When SrZnS$_2$O$_8$ in P$\bar{3}$ is calculated with DFT (PBEsol), the CBM effective mass is 0.53 m₀.
We ran r2SCAN meta-GGA on MgZn6S6Se in R3m (+2% biaxial strain in the (0001) plane) and found that its CBM effective mass is 0.19 m₀.
We ran GLLB-SC on Sc$_2$S$_2$Se in Immm (strained +3% in shear between [001] and [100]) and found that its CBM effective mass is 0.49 m₀.
When Bi2ScS4Cl in C2/m is calculated with LAK (remark: doubtful: the result may have an error that comes from the set-up or the analysis), the CBM effective mass is 0.47 m₀.
We ran r2SCAN meta-GGA on CsTl$_2$NbTe$_4$ in I$\bar{4}$2m (remark: doubtful) and found that its CBM effective mass is 1.02 m₀.
When Cs$_2$InSb in P2$_1$/m (ε_[010] = +1%, uniaxial) is calculated with HSE06 hybrid DFT (remark: doubtful), the CBM effective mass is 0.62 m₀.
When SnGeSi$_6$ in I$\bar{4}$ (+2.4% biaxial (100) strain at constant perpendicular cell length) is calculated with TASK, the CBM effective mass is 0.27 m₀.
When SrO2 in Pnma (+1% biaxial strain in the (010) plane) is calculated with HLE17 (remark: doubtful: the k-points may have missed a band edge, or a crossing of bands), the CBM effective mass is 1.40 m₀.
When SiCl3 in R-3 is calculated with TASK, the CBM effective mass is 2.49 m₀.
We ran DFT (PBEsol) on NaScAg2Cl6 in R3 (at 6 GPa) (remark: doubtful) and found that its CBM effective mass is 2.39 m₀.
We ran WC on Zn6S5Te in R3 and found that its CBM effective mass is 0.16 m₀.
We ran r2SCAN meta-GGA on CsNaTeSe in P3m1 and found that its CBM effective mass is 0.40 m₀.
We ran r2SCAN meta-GGA on Al$_2$Sn$_2$O$_7$ in C2/c and found that its CBM effective mass is 0.36 m₀.
We ran HSE12s on Cd3S2Se in R3m and found that its CBM effective mass is 0.15 m₀.
Measurements on HgSe (F-43m) find an electron mass of 0.03 m_e (density-of-states). When mercury selenide (HgSe) in P3$_2$21 is calculated with HSE06 hybrid DFT (remark: doubtful: two programs disagree under PBEsol), the CBM effective mass is 0.51 m₀.
When RbKLiAs in P21/m is calculated with r2SCAN meta-GGA, the CBM effective mass is 0.20 m₀.
When CdI2-type nickel dioxide (strained +3.38% in shear between [11$\bar{2}$0] and [1$\bar{1}$00]) is calculated with r2SCAN+rVV10 (remark: doubtful), the CBM effective mass is 0.76 m₀.
When Cd$_2$Al$_2$S$_2$Se$_3$ in P$\bar{3}$m1 is calculated with AK13, the CBM effective mass is 0.41 m₀.
When MnGa$_2$S$_2$Se$_2$ in P1 is calculated with DFT (PBEsol), the CBM effective mass is 0.75 m₀.
We ran WC on LiLaSe2 in R-3m and found that its CBM effective mass is 0.46 m₀.
When InAl$_4$P$_4$N in Imm2 is calculated with r2SCAN meta-GGA, the CBM effective mass is 0.40 m₀.
When HfO2 in Pa-3 (on the lattice of PtO2) is calculated with MS2, the CBM effective mass is 0.57 m₀.
When CaIn$_2$Te$_4$ in I422 (-4.5% biaxial (001) strain at constant perpendicular cell length) is calculated with DFT (PBEsol), the CBM effective mass is 0.28 m₀.
We ran optPBE-vdW on MgZnTe$_2$ in Pm and found that its CBM effective mass is 0.14 m₀.